Computed values

r2SCAN shifted to the HSE06 gap run on monoclinic CdTi(PO4)2 in C2/m finished: refractive index at long wavelengths = 1.85, electronic permittivity = 3.43, refractive index at 589 nm = 1.90, birefringence at long wavelengths = 0.086, birefringence at 589 nm = 0.095, Abbe number = 26
DFT (r2SCAN) run on tetragonal intermetallic Y2Cu2Zn in P4/mbm finished: wavelength (dip in reflectance) = 440 nm, reflectance (dip in reflectance) = 40 %
DFT (r2SCAN) run on tetragonal intermetallic Ni4GaAl3 in P4/mmm finished: colour CIELAB (L*) = 67, colour CIELAB (a*) = -4, colour CIELAB (b*) = -10, colour CIELAB (C*) = 11
r2SCAN+rVV10 run on orthorhombic intermetallic K3Na2SnBi3 in Ibca finished: mean electron mass = 0.10 electron masses
DFT (r2SCAN) run on tetragonal barium palladium sulfide (BaPd2S3) in P4_12_12 finished: electrons per atom (filled shells, Ba 5p) = 6.0, band centre from the valence band top (filled shells, Ba 5p) = -12.91 eV, electrons per atom (filled shells, Pd 4d) = 8.9, band centre from the valence band top (filled shells, Pd 4d) = -2.69 eV, electrons per atom (filled shells, S 3p) = 4.8, band centre from the valence band top (filled shells, S 3p) = -2.85 eV
DFT (r2SCAN) run on tetragonal intermetallic SrSn8 in I4/mmm finished: mean Bader charge (Sr) = 1.36 e, mean Bader charge (Sn) = -0.17 e
r2SCAN+rVV10 run on C2H5FeN2O2S in P21/c finished: electrons per atom (filled shells, Fe 3d) = 6.5, band centre from the valence band top (filled shells, Fe 3d) = -1.92 eV, electrons per atom (filled shells, C 2p) = 3.1, band centre from the valence band top (filled shells, C 2p) = -4.97 eV, electrons per atom (filled shells, O 2p) = 3.9, band centre from the valence band top (filled shells, O 2p) = -6.13 eV
r2SCAN+rVV10 run on orthorhombic intermetallic Ca3Ru in Cmcm finished: interband ε2 (3 eV) = 6.8, interband ε2 (5 eV) = 2.6
r2SCAN+U run on cubic V2SiO4 in Fd-3m finished: largest spin moment within a sphere = 2.14 μB, best other order less best altermagnet = -7.4 meV per magnetic atom
r2SCAN+U+rVV10 run on orthorhombic Cs2CuBr2Cl2 in Cmce finished: mean Bader charge (Cs) = 0.85 e, mean Bader charge (Cu) = 0.92 e, mean Bader charge (Br) = -0.65 e, mean Bader charge (Cl) = -0.67 e
DFT (r2SCAN) run on monoclinic yttrium silver scandium sulfide (YAg3Sc2S6) in C2/m finished: gap slope with pressure = -151 meV/GPa, calculated gap slope with log volume = 4.29 eV, hydrostatic bulk modulus = 28.4 GPa
DFT (r2SCAN) run on monoclinic Hf8C2N3 in C2/m finished: interband ε2 (3 eV) = 11, interband ε2 (5 eV) = 7.7
r2SCAN+U+rVV10 shifted to the HSE06 gap run on trigonal RbMnSbI6 in P312 finished: refractive index at 589 nm (across c) = 2.49, refractive index at 589 nm (along c) = 2.36
DFT (r2SCAN) run on hexagonal intermetallic Sc2Ni3Cu in P6_3/mmc finished: mean Bader basin volume (Sc) = 10.9 Å³, mean Bader basin volume (Ni) = 15.3 Å³, mean Bader basin volume (Cu) = 14.5 Å³
DFT (r2SCAN) run on tetragonal intermetallic ScVPd14 in P4/mmm finished: volume = 15.0 Å³ per atom
DFT (r2SCAN) run on hexagonal intermetallic BaAg6Sn4 in P-6m2 finished: field gradient Vzz (Ba) = -2.20 ×10²¹ V/m², field gradient's asymmetry (Ba) = 0.00, quadrupole coupling size (Ba) = 12.6 MHz, highest NQR line (Ba) = 6.29 MHz
DFT (r2SCAN) run on Sc3Zn2Al in P4/mmm finished: quadrupole coupling size (Al) = 2.79 MHz, highest NQR line (Al) = 0.837 MHz
DFT (r2SCAN) run on orthorhombic sodium lead fluoride (Na4PbF6) in Cmcm finished: mean Bader charge (Na) = 0.89 e, mean Bader charge (Pb) = 1.57 e, mean Bader charge (F) = -0.86 e
hybrid DFT (HSE06) run on trigonal potassium neptunium vanadium chloride (KNpVCl6) in P-31c finished: calculated least direct gap = 3.79 eV
DFT (r2SCAN) run on cubic intermetallic AmHg2Cd in Fm-3m finished: electrons per atom (filled shells, Am 6d) = 3.0, band centre from the Fermi level (filled shells, Am 6d) = -2.65 eV, electrons per atom (filled shells, Am 5f) = 6.8, band centre from the Fermi level (filled shells, Am 5f) = -0.63 eV, electrons per atom (filled shells, Hg 5d) = 9.9, band centre from the Fermi level (filled shells, Hg 5d) = -7.59 eV
DFT (r2SCAN) run on tetragonal intermetallic Mg5RhAg4 in P4/mmm finished: plasma frequency = 6.67 eV, rms Fermi velocity = 10.1 ×10⁵ m/s, resistivity times mean free path = 11.7 ×10⁻¹⁶ Ω m², lowest plasma frequency = 6.45 eV, highest plasma frequency = 6.77 eV, resistivity times mean free path along best axis = 11.4 ×10⁻¹⁶ Ω m²
DFT (r2SCAN) run on tetragonal Rh2Pd2SbAs in P4mm finished: energy of formation = -0.47 eV per atom
DFT (r2SCAN) run on hexagonal intermetallic Zr7Ru3 in P6_3mc finished: states at the Fermi level per eV per atom of its element (Zr 4d) = 1.02, states at the Fermi level per eV per atom of its element (Ru 4d) = 0.38
DFT (r2SCAN) run on rhombohedral intermetallic Y3NbAl8 in R3m finished: energy of formation = -0.49 eV per atom